Relaxed structures from a DFT study of interstitial B near the interface of SiO2 on Si3N4

They can include metastable forms and reference structures, such as a clean host or a free molecule. Learned potentials proposed many of the starting structures, and made any amorphous part.

A periodic cell (BH11N81O75Si97, net moment 1 μB), relaxed in r2SCAN:
265
Lattice="11.3 0 0 0 11.3 0 0.0291 0.0511 25.4063" pbc="T T T"
O 0.998 3.841 0.136
O 6.178 10.199 0.109
Si 6.851 8.705 0.224
O 10.425 10.672 0.249
O 8.974 5.895 0.339
N 1.787 6.494 0.281
Si 3.137 9.67 0.271
N 10.672 7.876 0.377
Si 10.011 2.411 0.844
O 5.057 6.016 0.795
N 4.17 8.402 0.808
N 1.608 9.263 0.82
B 11.212 3.965 0.893
Si 2.083 1.196 1.004
Si 6.148 4.854 1.094
N 3.513 11.217 1.101
Si 3.534 3.875 1.232
Si 5.408 11.02 1.228
Si 9.969 6.639 1.347
N 8.432 2.826 1.431
N 6.124 1.152 1.529
O 2.916 2.435 1.608
Si 10.488 0.098 1.753
N 5.119 3.638 1.763
N 11.179 5.315 1.834
N 6.644 8.014 1.822
Si 1.556 6.129 1.885
Si 7.705 1.441 2.126
N 0.883 0.873 2.174
N 8.767 0.147 2.319
N 2.705 4.939 2.27
Si 5.035 8.435 2.342
N 7.2 5.26 2.406
Si 1.204 9.232 2.522
Si 5.467 2.229 2.717
N 10.961 9.926 2.73
N 5.14 10.107 2.69
Si 8.034 3.789 2.808
Si 7.421 6.921 2.919
N 9.187 7.105 2.859
H 10.213 9.26 2.886
H 8.453 10.69 2.919
N 1.387 7.525 2.992
Si 3.722 11.003 2.99
N 7.007 2.511 3.44
Si 10.981 4.532 3.454
H 3.609 6.956 3.463
N 2.374 10.098 3.531
N 4.305 1.25 3.659
Si 0.793 1.671 3.735
N 0.932 3.412 3.708
N 4.414 7.527 3.669
N 9.486 3.814 3.769
Si 2.421 4.244 3.802
H 9.824 1.948 4.078
N 10.535 1.285 4.361
N 11.177 5.955 4.538
Si 9.677 6.708 4.496
N 6.845 7.389 4.546
N 2.456 5.682 4.672
Si 1.35 6.906 4.664
N 1.979 1.117 4.9
N 3.451 3.524 4.967
Si 3.523 1.86 5.123
N 8.457 5.566 5.093
Si 5.261 7.214 5.135
Si 1.881 10.693 5.096
H 7.428 2.459 5.197
Si 9.03 4.032 5.469
N 0.314 10.392 5.649
Si 10.306 0.329 5.714
N 9.303 7.785 5.804
Si 3.321 4.994 5.928
Si 7.81 6.862 5.898
N 8.076 2.711 5.96
N 4.884 5.668 5.989
N 1.848 7.688 6.164
N 3.073 10.137 6.23
N 8.933 10.7 6.235
H 10.865 5.009 6.39
H 5.546 10.684 6.399
N 5.074 8.277 6.528
N 4.174 1.538 6.695
N 10.169 4.329 6.668
Si 3.358 8.514 6.767
Si 9.314 9.098 6.851
Si 4.278 11.131 6.967
N 10.748 0.874 7.262
N 2.279 5.164 7.333
Si 5.807 5.274 7.408
N 7.02 6.56 7.369
Si 0.347 10.651 7.354
Si 7.474 2.487 7.547
N 6.071 3.546 7.639
Si 1.82 6.79 7.708
N 7.71 9.166 7.701
Si 7.998 10.905 7.724
Si 6.342 8.141 7.834
N 6.804 0.868 7.905
N 10.759 9.295 7.932
N 1.628 0.206 8.132
Si 4.682 2.556 8.09
N 0.59 3.165 8.262
Si 10.254 3.801 8.254
N 3.164 7.682 8.29
Si 0.531 1.5 8.388
N 8.932 2.717 8.507
Si 1.965 4.069 8.615
N 4.22 10.839 8.69
N 4.91 5.55 8.82
N 3.274 3.098 8.88
N 0.576 6.949 8.912
Si 5.671 0.367 9.229
N 8.886 11.17 9.174
Si 0.236 8.607 9.283
Si 4.299 7.019 9.421
N 5.623 8.15 9.443
Si 2.593 10.963 9.423
Si 9.407 1.467 9.592
N 10.22 4.861 9.597
H 5.274 4.987 9.58
N 5.104 1.857 9.704
N 1.696 9.539 9.852
N 11.093 1.272 9.957
N 1.716 4.844 10.145
H 9.39 4.804 10.169
Si 0.25 5.747 10.195
N 6.479 10.642 10.284
Si 3.57 2.293 10.415
N 2.417 0.988 10.657
Si 8.064 11.171 10.673
Si 5.874 9.135 10.835
N 10.9 8.682 10.876
N 8.443 1.573 10.986
N 3.869 6.494 11.015
H 8.794 7.044 11.037
Si 2.931 5.02 11.342
Si 0.651 0.861 11.368
Si 1.174 9.208 11.454
N 3.664 3.47 11.71
N 11.169 6.254 11.831
Si 9.969 7.541 11.763
O 7.049 8.738 11.92
N 4.472 9.173 11.897
N 8.712 10.748 12.232
Si 3.768 7.636 12.306
N 0.952 10.672 12.267
N 2.038 8.008 12.385
Si 9.086 1.164 12.5
N 10.791 1.596 12.598
O 2.234 5.411 12.769
O 5.6 4.732 12.923
Si 1.153 6.611 12.93
Si 7.444 9.929 13.008
N 6.096 11.057 13.028
Si 4.522 3.53 13.261
N 9.611 8.161 13.319
Si 4.618 10.24 13.308
H 10.191 8.968 13.532
O 3.272 11.128 13.506
O 5.407 2.234 13.59
O 8.043 1.63 13.679
N 4.657 7.048 13.741
Si 1.712 10.742 13.793
Si 6.011 5.954 13.905
O 7.458 6.744 13.878
Si 6.508 1.138 13.96
Si 0.123 1.881 14.144
O 1.192 3.081 14.22
O 0.833 6.877 14.508
Si 8.412 7.928 14.524
O 0.938 0.563 14.62
O 3.6 3.734 14.625
O 1.534 9.416 14.668
N 7.568 9.432 14.661
N 4.846 9.537 14.891
O 10.255 2.14 15.208
Si 4.519 7.907 15.24
O 6.198 5.148 15.311
Si 2.252 3.282 15.45
O 6.386 0.524 15.473
Si 1.533 8.012 15.456
Si 6.272 10.185 15.649
O 3.051 7.607 15.826
O 9.123 7.722 15.956
O 2.443 1.866 16.277
O 5.635 7.381 16.325
O 1.538 4.352 16.49
Si 6.322 5.94 16.714
Si 10.251 1.958 16.811
O 10.52 5.769 16.871
O 0.82 8.237 16.876
O 8.762 1.505 17.172
Si 9.301 6.758 17.243
O 0.107 0.939 17.272
O 7.817 6.072 17.336
O 6.102 9.969 17.258
Si 1.715 0.888 17.411
O 10.579 3.337 17.547
Si 0.223 4.635 17.452
O 2 10.563 17.497
O 5.446 5.084 17.729
Si 1.238 9.239 18.101
Si 7.971 1.78 18.546
O 7.264 3.237 18.548
O 4.648 2.801 18.564
O 6.839 0.687 18.715
O 9.656 7.499 18.652
O 11.112 9.688 18.733
Si 5.812 10.775 18.65
O 2.245 1.559 18.788
Si 5.805 3.911 18.773
O 4.368 0.17 18.86
O 0.606 5.024 18.954
O 2.115 8.368 19.179
Si 3.786 1.633 19.29
Si 9.99 8.83 19.533
O 9.041 1.539 19.724
O 8.581 9.585 19.756
O 6.049 9.825 19.949
O 5.841 4.681 20.186
O 3.841 6.509 20.206
Si 2.52 7.431 20.465
Si 0.788 4.918 20.566
O 1.907 3.777 20.778
Si 7.4 9.85 20.848
O 3.834 2.016 20.857
O 1.321 6.427 20.925
O 10.614 8.699 21.037
Si 4.866 5.595 21.097
Si 9.009 0.98 21.241
O 10.717 4.46 21.352
O 7.695 11.327 21.496
O 10.275 11.321 21.529
Si 3.118 3.223 21.7
O 2.916 8.436 21.694
O 4.095 4.496 21.996
O 5.772 6.582 21.986
O 7.315 8.722 22.01
O 9.075 2.337 22.106
Si 10.855 9.93 22.097
O 1.135 10.246 22.31
Si 10.126 3.499 22.554
Si 6.81 7.433 22.864
Si 2.193 9.19 22.911
O 2.665 2.553 23.073
O 11.322 2.725 23.28
O 8.058 6.486 23.285
O 1.624 4.781 23.439
O 10.138 9.448 23.461
O 9.295 4.328 23.672
O 1.259 8.142 23.733
Si 1.418 3.036 24.043
O 3.705 6.654 23.978
O 3.206 9.822 24.043
Si 8.304 5.34 24.406
N 6.119 7.854 24.381
Si 2.568 5.558 24.458
O 1.595 1.554 24.952
O 6.937 4.704 25.049
O 3.478 4.342 25.101
Si 4.725 7.218 25.107
Si 9.934 9.337 25.056
Si 1.022 7.981 25.313
O 8.406 8.989 25.326

A periodic cell (BH11N81O75Si97, net moment 1 μB), relaxed in r2SCAN:
265
Lattice="11.3 0 0 0 11.3 0 0.0291 0.0511 25.4063" pbc="T T T"
O 8.491 6.431 0.099
O 6.037 10.104 0.077
N 10.511 8.16 0.198
Si 6.843 8.687 0.181
Si 3.172 9.681 0.337
O 10.601 10.812 0.257
N 1.367 6.359 0.394
Si 9.55 2.189 0.634
O 5.059 5.871 0.731
O 11.025 2.813 0.828
B 11.197 5.619 0.913
N 4.103 8.286 0.87
N 1.629 9.21 0.904
Si 6.18 4.725 1.019
Si 9.767 6.854 1.05
Si 1.156 2.026 1.066
N 3.697 11.124 1.123
N 8.282 3.079 1.307
Si 3.524 3.855 1.342
Si 5.438 10.91 1.298
N 6.275 0.988 1.65
N 5.126 3.442 1.64
O 2.507 2.644 1.73
N 9.237 0.837 1.833
N 6.618 7.998 1.778
Si 10.648 11.175 1.887
Si 7.769 1.576 2.118
N 0.359 5.021 2.136
Si 1.681 6.104 2.123
N 0.718 0.899 2.254
N 2.996 5.039 2.436
N 7.133 5.262 2.377
Si 5.019 8.405 2.383
Si 1.268 9.163 2.603
Si 5.519 2.136 2.723
Si 8.065 3.887 2.82
N 9.139 7.116 2.772
N 10.95 9.767 2.808
N 5.162 10.041 2.816
Si 7.383 6.922 2.885
H 10.212 9.073 2.884
Si 3.711 11.001 2.909
N 1.451 7.521 3.129
N 7.066 2.547 3.432
H 3.798 6.698 3.417
N 2.357 10.139 3.537
N 4.292 1.258 3.629
Si 11.081 4.48 3.593
N 4.4 7.464 3.695
N 9.54 3.768 3.757
Si 0.777 1.635 3.897
Si 2.473 4.198 3.882
N 0.985 3.335 3.964
H 9.801 1.864 4.111
N 10.504 1.22 4.448
Si 9.657 6.702 4.401
N 6.835 7.368 4.539
N 11.146 5.968 4.633
N 2.401 5.616 4.783
Si 1.336 6.873 4.779
N 2.014 1.064 4.97
N 3.526 3.496 5.039
N 8.434 5.526 5.003
Si 3.562 1.827 5.141
Si 1.916 10.649 5.14
H 7.453 2.42 5.201
Si 5.266 7.189 5.155
Si 9.029 4.015 5.461
N 0.339 10.348 5.684
Si 10.298 0.257 5.778
N 9.287 7.748 5.77
Si 7.814 6.813 5.861
N 8.092 2.682 5.964
Si 3.337 4.96 5.996
N 4.893 5.649 6.024
N 1.862 7.659 6.252
N 3.101 10.082 6.265
N 8.933 10.637 6.266
H 5.579 10.626 6.431
H 10.68 5.18 6.469
N 5.094 8.237 6.565
N 4.213 1.482 6.711
N 10.081 4.402 6.721
Si 3.383 8.469 6.821
Si 9.314 9.029 6.856
Si 4.31 11.079 6.988
N 10.746 0.81 7.311
N 2.321 5.141 7.413
Si 5.833 5.235 7.422
N 7.055 6.509 7.357
Si 0.367 10.596 7.392
Si 7.49 2.448 7.55
N 6.084 3.503 7.646
N 7.735 9.109 7.741
Si 1.852 6.757 7.781
Si 6.373 8.083 7.849
Si 8.015 10.847 7.756
N 6.831 0.826 7.926
N 10.768 9.234 7.948
N 1.646 0.177 8.149
Si 4.694 2.516 8.099
N 0.584 3.141 8.238
Si 10.248 3.786 8.268
Si 0.545 1.471 8.393
N 3.197 7.652 8.353
N 8.948 2.678 8.507
Si 1.965 4.023 8.645
N 4.239 10.804 8.718
N 3.276 3.046 8.892
N 4.96 5.509 8.853
N 0.596 6.909 8.969
Si 5.69 0.34 9.245
N 8.916 11.125 9.195
Si 0.237 8.567 9.31
Si 2.61 10.935 9.441
Si 4.34 6.974 9.451
N 5.664 8.102 9.468
Si 9.429 1.431 9.588
N 10.228 4.816 9.638
H 5.335 4.946 9.609
N 5.123 1.83 9.721
N 1.694 9.518 9.871
N 11.114 1.258 9.965
N 1.714 4.782 10.187
H 9.397 4.754 10.208
Si 0.256 5.701 10.236
N 6.502 10.613 10.295
Si 3.59 2.264 10.431
N 2.434 0.961 10.68
Si 8.084 11.146 10.68
Si 5.891 9.111 10.841
N 10.902 8.657 10.902
N 8.456 1.551 10.979
N 3.881 6.468 11.04
H 8.799 7.013 11.081
Si 0.668 0.847 11.371
Si 2.941 4.996 11.361
Si 1.173 9.194 11.471
N 3.689 3.455 11.721
Si 9.979 7.516 11.795
N 11.177 6.227 11.867
O 7.054 8.726 11.946
N 4.479 9.169 11.897
N 8.726 10.737 12.245
Si 3.773 7.632 12.312
N 0.945 10.661 12.279
N 2.045 7.997 12.401
Si 9.099 1.156 12.493
N 10.8 1.592 12.59
O 2.252 5.399 12.791
O 5.618 4.745 12.945
Si 1.169 6.597 12.949
Si 7.441 9.938 13.006
N 6.097 11.073 13.019
Si 4.542 3.539 13.265
N 9.63 8.15 13.348
Si 4.616 10.257 13.295
H 10.2 8.969 13.539
O 3.268 11.144 13.499
O 5.426 2.25 13.607
O 8.06 1.632 13.673
N 4.661 7.063 13.756
Si 1.711 10.753 13.796
Si 6.013 5.971 13.927
O 7.466 6.754 13.916
Si 6.523 1.148 13.954
Si 0.128 1.899 14.126
O 1.203 3.098 14.178
O 0.859 6.873 14.528
Si 8.415 7.955 14.539
O 0.929 0.576 14.624
O 3.613 3.752 14.626
O 1.545 9.429 14.677
N 7.567 9.453 14.656
N 4.843 9.572 14.886
O 10.263 2.209 15.181
Si 4.522 7.945 15.238
O 6.184 5.179 15.346
Si 2.245 3.318 15.416
O 6.399 0.542 15.469
Si 1.546 8.025 15.461
Si 6.281 10.205 15.635
O 3.065 7.64 15.852
O 9.101 7.807 15.993
O 2.403 1.903 16.248
O 5.667 7.458 16.309
O 1.525 4.401 16.445
Si 6.326 6.018 16.719
Si 10.217 2.037 16.78
O 10.49 5.821 16.804
O 0.804 8.252 16.869
O 8.705 1.646 17.12
Si 9.295 6.811 17.248
O 0.042 0.987 17.254
O 7.818 6.119 17.35
O 6.138 10 17.25
Si 1.65 0.93 17.364
Si 0.204 4.704 17.386
O 10.583 3.398 17.532
O 1.933 10.609 17.464
O 5.409 5.245 17.76
Si 1.157 9.299 18.07
O 4.603 2.887 18.341
Si 7.92 1.899 18.501
O 7.197 3.349 18.54
Si 5.809 10.851 18.598
O 4.35 0.243 18.708
O 6.811 0.784 18.678
O 2.207 1.609 18.732
Si 5.722 3.999 18.723
O 9.671 7.517 18.675
O 11.013 9.76 18.652
O 0.557 5.155 18.884
Si 3.779 1.712 19.102
O 1.989 8.469 19.21
Si 9.948 8.892 19.515
O 8.998 1.668 19.671
O 8.511 9.585 19.739
O 5.999 9.956 19.941
O 3.67 6.548 20.111
O 5.655 4.689 20.181
Si 0.682 5.006 20.488
Si 2.394 7.503 20.463
O 3.899 2.173 20.646
O 1.794 3.849 20.684
Si 7.352 9.913 20.838
O 1.202 6.488 20.943
Si 4.695 5.674 21.033
O 10.615 8.864 21.011
Si 8.986 1.1 21.182
O 10.623 4.555 21.296
O 10.337 0.229 21.4
O 7.733 0.078 21.467
Si 3.076 3.283 21.486
O 2.825 8.445 21.724
O 5.514 6.732 21.909
O 3.903 4.6 21.965
O 7.192 8.784 21.991
Si 10.853 10.132 22.03
O 8.93 2.472 22.051
O 1.129 10.316 22.37
Si 10.01 3.609 22.5
O 2.59 2.466 22.765
Si 6.652 7.462 22.779
O 7.841 6.377 22.982
Si 2.15 9.208 22.972
O 11.211 2.692 23.077
O 10.009 9.816 23.364
Si 1.371 2.931 23.687
O 9.324 4.464 23.706
O 1.396 4.622 23.699
O 1.219 8.153 23.793
O 3.181 9.795 24.091
O 3.502 6.616 24.151
Si 8.166 5.452 24.283
N 6.068 7.795 24.359
Si 2.388 5.514 24.609
H 9.322 1.794 24.675
O 1.595 1.908 24.924
O 6.901 4.639 24.925
Si 9.864 9.617 24.951
O 3.242 4.294 25.229
Si 4.69 7.154 25.163
O 8.321 9.336 25.269
Si 0.888 8.059 25.37

A periodic cell (BH11N81O75Si97, charge +1), relaxed in r2SCAN:
265
Lattice="11.3 0 0 0 11.3 0 0.0291 0.0511 25.4063" pbc="T T T"
O 0.866 3.806 0.11
O 6.157 10.195 0.084
Si 6.857 8.71 0.22
O 8.968 5.904 0.345
N 1.783 6.47 0.284
Si 3.146 9.666 0.271
O 10.513 10.639 0.274
N 10.678 7.869 0.388
Si 9.715 2.518 0.796
O 5.028 5.986 0.802
N 4.172 8.389 0.798
N 1.621 9.245 0.846
B 11.171 3.956 0.929
Si 2.093 1.202 0.965
Si 6.17 4.847 1.063
N 3.516 11.232 1.102
Si 3.554 3.851 1.242
Si 5.442 11.004 1.24
N 8.203 3.164 1.28
Si 9.959 6.639 1.359
N 6.245 1.087 1.578
O 2.87 2.437 1.635
N 5.151 3.578 1.717
N 9.354 1.029 1.844
N 6.638 8.043 1.819
Si 10.673 11.218 1.803
N 11.172 5.287 1.855
Si 1.571 6.098 1.887
Si 7.785 1.643 2.026
N 0.812 0.907 2.099
N 2.721 4.916 2.274
Si 5.021 8.424 2.338
N 7.121 5.343 2.433
Si 1.252 9.166 2.546
Si 5.522 2.201 2.726
N 5.126 10.095 2.686
Si 7.997 3.925 2.827
N 10.969 9.832 2.791
Si 7.402 6.978 2.937
N 9.184 7.117 2.867
H 10.214 9.166 2.921
N 1.398 7.484 2.999
Si 3.728 11.007 2.989
N 7.072 2.546 3.419
Si 10.977 4.555 3.501
H 3.653 6.89 3.459
N 2.361 10.114 3.518
N 4.338 1.247 3.65
Si 0.77 1.669 3.74
N 0.913 3.401 3.677
N 9.482 3.819 3.735
N 4.411 7.522 3.673
Si 2.42 4.223 3.803
H 9.787 1.838 4.025
N 10.53 1.25 4.372
Si 9.665 6.708 4.51
N 11.17 5.963 4.554
N 6.848 7.416 4.566
N 2.444 5.657 4.674
Si 1.357 6.891 4.688
N 1.99 1.108 4.849
N 3.449 3.512 4.963
Si 3.536 1.852 5.119
N 8.439 5.551 5.077
Si 5.261 7.219 5.149
Si 1.882 10.686 5.107
H 7.439 2.426 5.202
Si 9.022 4.015 5.467
Si 10.302 0.31 5.741
N 0.322 10.386 5.658
N 9.304 7.763 5.824
Si 3.32 4.984 5.935
Si 7.804 6.85 5.909
N 8.082 2.688 5.959
N 4.883 5.662 5.984
N 1.853 7.679 6.167
N 3.083 10.129 6.218
N 8.933 10.681 6.244
H 10.817 5.049 6.417
H 5.552 10.677 6.388
N 5.073 8.274 6.538
N 4.173 1.527 6.684
N 10.153 4.33 6.666
Si 3.361 8.508 6.78
Si 9.312 9.083 6.872
Si 4.288 11.12 6.967
N 10.752 0.863 7.272
N 2.279 5.156 7.333
Si 5.802 5.263 7.413
N 7.015 6.547 7.374
Si 0.351 10.639 7.37
Si 7.475 2.473 7.552
N 6.07 3.535 7.629
Si 1.821 6.78 7.721
N 7.711 9.151 7.711
Si 7.996 10.893 7.736
N 6.802 0.857 7.902
Si 6.342 8.13 7.851
N 10.762 9.281 7.936
N 1.635 0.199 8.13
Si 4.681 2.547 8.092
N 0.589 3.158 8.249
Si 10.252 3.79 8.256
N 3.164 7.674 8.296
Si 0.536 1.493 8.398
N 8.933 2.703 8.503
Si 1.963 4.06 8.619
N 4.222 10.829 8.685
N 4.902 5.54 8.82
N 3.271 3.086 8.875
N 0.574 6.94 8.915
Si 5.671 0.358 9.233
N 8.888 11.161 9.178
Si 0.238 8.597 9.295
Si 4.298 7.01 9.432
Si 2.595 10.956 9.43
N 5.622 8.14 9.45
Si 9.409 1.458 9.599
N 10.219 4.851 9.595
H 5.263 4.974 9.582
N 5.103 1.85 9.7
N 1.695 9.533 9.855
N 11.095 1.266 9.959
N 1.715 4.834 10.145
H 9.383 4.807 10.159
Si 0.247 5.736 10.203
N 6.481 10.632 10.282
Si 3.571 2.288 10.419
N 2.418 0.983 10.655
Si 8.064 11.163 10.68
Si 5.873 9.129 10.845
N 10.9 8.676 10.881
N 8.441 1.567 10.986
N 3.865 6.488 11.02
H 8.793 7.04 11.038
Si 2.929 5.014 11.347
Si 0.648 0.857 11.377
Si 1.174 9.204 11.462
N 3.668 3.467 11.707
N 11.167 6.247 11.833
Si 9.966 7.535 11.77
O 7.051 8.735 11.924
N 4.469 9.172 11.898
N 8.713 10.745 12.235
Si 3.767 7.634 12.312
N 0.952 10.67 12.269
N 2.036 8.002 12.387
Si 9.086 1.162 12.503
N 10.79 1.595 12.597
O 2.229 5.404 12.771
O 5.601 4.734 12.924
Si 1.151 6.606 12.936
Si 7.443 9.928 13.012
N 6.095 11.057 13.024
Si 4.527 3.531 13.263
N 9.611 8.157 13.323
Si 4.616 10.242 13.31
H 10.195 8.961 13.538
O 3.27 11.131 13.504
O 5.409 2.234 13.586
O 8.044 1.629 13.681
N 4.655 7.048 13.744
Si 1.711 10.743 13.798
Si 6.01 5.955 13.91
O 7.457 6.745 13.883
Si 6.508 1.138 13.96
Si 0.123 1.885 14.144
O 1.198 3.081 14.208
O 0.832 6.875 14.512
Si 8.411 7.929 14.529
O 0.932 0.563 14.622
O 3.603 3.738 14.622
O 1.534 9.415 14.668
N 7.566 9.433 14.662
N 4.844 9.541 14.892
O 10.258 2.157 15.207
Si 4.517 7.911 15.242
O 6.193 5.151 15.317
Si 2.252 3.288 15.442
O 6.385 0.525 15.473
Si 1.532 8.012 15.46
Si 6.273 10.186 15.648
O 3.05 7.61 15.831
O 9.121 7.735 15.962
O 2.44 1.874 16.271
O 5.638 7.392 16.324
O 1.534 4.36 16.478
Si 6.321 5.952 16.716
Si 10.251 1.971 16.809
O 10.515 5.781 16.87
O 0.819 8.242 16.88
O 8.762 1.516 17.17
Si 9.297 6.768 17.246
O 0.102 0.947 17.27
O 7.815 6.081 17.34
O 6.109 9.973 17.259
Si 1.71 0.898 17.403
Si 0.221 4.646 17.439
O 1.997 10.573 17.492
O 10.582 3.347 17.551
O 5.442 5.108 17.738
Si 1.237 9.252 18.096
Si 7.969 1.794 18.54
O 4.647 2.814 18.537
O 7.263 3.25 18.543
Si 5.813 10.787 18.641
O 6.841 0.697 18.719
O 9.649 7.513 18.658
O 11.114 9.7 18.739
O 4.367 0.181 18.842
O 2.242 1.57 18.781
Si 5.802 3.921 18.763
O 0.612 5.049 18.94
O 2.119 8.389 19.181
Si 3.788 1.645 19.262
Si 9.983 8.847 19.528
O 9.038 1.56 19.726
O 8.58 9.612 19.762
O 6.042 9.843 19.949
O 5.832 4.675 20.188
O 3.856 6.54 20.212
Si 0.785 4.945 20.547
Si 2.526 7.451 20.459
O 3.844 2.039 20.83
O 1.889 3.793 20.778
Si 7.391 9.879 20.843
O 1.331 6.443 20.926
O 10.601 8.724 21.043
Si 4.871 5.606 21.091
Si 8.993 1.012 21.242
O 10.704 4.51 21.341
O 7.684 0.054 21.501
O 10.258 0.058 21.563
Si 3.122 3.237 21.667
O 2.909 8.453 21.702
O 4.078 4.521 21.993
O 5.794 6.572 21.994
O 7.304 8.755 22.016
O 9.051 2.381 22.103
Si 10.838 9.955 22.094
O 1.116 10.262 22.335
Si 10.124 3.531 22.525
Si 6.83 7.445 22.846
Si 2.182 9.203 22.911
O 2.675 2.561 23.042
O 0.036 2.732 23.203
O 8.116 6.532 23.255
O 1.608 4.776 23.461
O 10.123 9.464 23.47
O 9.339 4.344 23.715
O 1.261 8.148 23.748
Si 1.416 3.041 23.985
O 3.718 6.637 23.982
O 3.192 9.835 24.051
Si 8.313 5.383 24.378
N 6.151 7.834 24.389
Si 2.578 5.551 24.454
O 1.607 1.573 24.92
H 9.824 1.991 24.86
O 6.896 4.82 24.971
O 3.424 4.299 25.112
Si 4.746 7.198 25.107
Si 9.951 9.325 25.054
Si 1.031 7.966 25.321
O 8.422 9.065 25.403
